DFT results

PBEsol on HSE06 geometries run on wurtzite AlN [P63mc], C on N's site, charge +2, spin 1/2, about Cs symmetry, nucleus: N with 4 Al at 1.84 to 1.91 Å, 3.16 Å from the atom with the most spin, mean of 2 alike (remark: this charge is never the stable one; the ground state is unsure) finished: a_iso(¹⁴N) = 4.69 MHz, dipolar hyperfine coupling T of ¹⁴N (A∥ = A_iso + 2T) = 2.53 MHz, integrated spin magnetization in the atom's Voronoi volume = 0.048 electrons
PBEsol on HSE06 geometries run on β-Si3N4 [P6_3/m], aluminum on the silicon site, charge 0, spin 1/2, about Cs symmetry, nucleus: N with 3 Si at 1.74 to 1.76 Å, 2.82 Å from the atom with the most spin, mean of 2 alike finished: a_iso(¹⁴N) = 4.26 MHz, dipolar hyperfine coupling T of ¹⁴N (A∥ = A_iso + 2T) = 5.26 MHz, CQ(¹⁴N) = -1.34 MHz, integrated spin magnetization in the atom's Voronoi volume = 0.101 electrons
PBEsol on HSE06 geometries run on sinoite (Si2N2O), defect pair of an oxygen vacancy and a nitrogen-on-oxygen antisite, charge +2, spin 1/2, about Cs symmetry, nucleus: N with 3 Si at 1.70 to 1.73 Å, 2.78 Å from the atom with the most spin, mean of 2 alike finished: a_iso(¹⁴N) = 0.96 MHz, dipolar hyperfine coupling T of ¹⁴N (A∥ = A_iso + 2T) = 3.08 MHz, CQ(¹⁴N) = -1.67 MHz, integrated spin magnetization in the atom's Voronoi volume = 0.057 electrons
r²SCAN on HSE06 geometries run on GaN, fluorine on the nitrogen site, charge +1, spin 1/2, about Cs symmetry, nucleus: N with 4 Ga at 1.91 to 1.97 Å, 3.77 Å from the atom with the most spin, mean of 2 alike (remark: this charge is never the stable one; in a test radical the isotropic part was over 25% off the all-electron value) finished: a_iso(¹⁴N) = 7.03 MHz, dipolar hyperfine coupling T of ¹⁴N (A∥ = A_iso + 2T) = 0.76 MHz
r²SCAN on HSE06 geometries run on zinc-blende BN, carbon on the nitrogen site, charge 0, spin 1/2, about C3v symmetry, nucleus: N with 4 B at 1.53 to 1.58 Å, 2.62 Å from the atom with the most spin, mean of 3 alike (remark: in a test radical the isotropic part was over 25% off the all-electron value) finished: a_iso(¹⁴N) = 5.21 MHz, dipolar hyperfine coupling T of ¹⁴N (A∥ = A_iso + 2T) = 2.75 MHz